Calculated properties

Formula  Symmetry  System  Functional  Remark  Energy of dissociatively adsorbed H2O with adjacent fragments, using the r²SCAN functional [eV]
Fe3Co2Al3 (11-20) surface  R3m  -  r2SCAN meta-GGA  on (11−20), O next to Al and Fe, H to Co and Fe  -1.52
Ta3Be2B4 (001) surface  C2/m  -  r2SCAN meta-GGA  on the Be side of (001), next to Be and Ta  -2.71
Ti7NbN8 (100) surface  Fm-3m  -  r2SCAN meta-GGA  on the TiN side of (100), O next to Ti, H to N  -0.67
W3Mo (110) surface  Fm-3m  -  r2SCAN meta-GGA  on (110), O next to Mo and W, H to W  -1.93
Nb6AuBi (010) surface  Cmcm  -  r2SCAN meta-GGA  on (010), O next to Au, H to Au and Nb  1.23
Hf11N12 (0001) surface  R-3m  -  r2SCAN meta-GGA  on (0001), O next to Hf, H to N  -1.67
MgRhIr2AlGe (001) surface  Pnma  -  r2SCAN meta-GGA  on (001), O next to Mg and Rh, H to Ir  -0.93
Th2As3S (001) surface  P2_1/m  -  r2SCAN meta-GGA  on (001), O next to Th, H to As  -0.77
Zr9Au4C6 (0001) surface  R-3m  -  r2SCAN meta-GGA  on (0001), O next to Au, H to Au and Zr  0.50
ZrTi5N4 (100) surface  C2/m  -  r2SCAN meta-GGA  on the Ti2N side of (100), next to Ti  -2.85
Ti3Ag2B4  P-3m1  (0001) surface  r2SCAN meta-GGA  on (0001), O next to Ag, H to Ag and Ti  0.57
TaNbBC (010) surface  Cmcm  -  r2SCAN meta-GGA  on the Nb side of (010), next to Nb  -3.05
Fe3Co14Ni6B6 (0001) surface  R-3m  -  r2SCAN meta-GGA  on (0001), O next to Co and Ni, H to Co, Fe and Ni  -1.19
Ti2GeSi3 (001) surface  Pmma  -  r2SCAN meta-GGA  on (001), next to Ge and Ti  -0.07
ScNiPd4Pt8  P-1  (12-1) surface  r2SCAN meta-GGA  on (12−1), O next to Pd and Sc, H to Pt  -1.33
TaW2Pd (001) surface  P4/mmm  -  r2SCAN meta-GGA  on the first side of (001), next to Pd  -0.53
V2RuPd (001) surface  P4/nmm  -  r2SCAN meta-GGA  on (001), O next to Pd, H to Pd and V  0.20
Co4Ni5Pt9 (191) surface  Cmmm  -  r2SCAN meta-GGA  on (191), O next to Co and Pt, H to Pt  -0.70
Th3As5S (001) surface  C2/m  -  r2SCAN meta-GGA  on (001), O next to Th, H to As  -0.74
In31Bi29O (001) surface  Cm  -  r2SCAN meta-GGA  on the InBi14 side of (001), O next to In, H to O  -0.68
Nb6AgBi (010) surface  Cmcm  -  r2SCAN meta-GGA  on (010), O next to Ag and Bi, H to Ag and Nb  1.26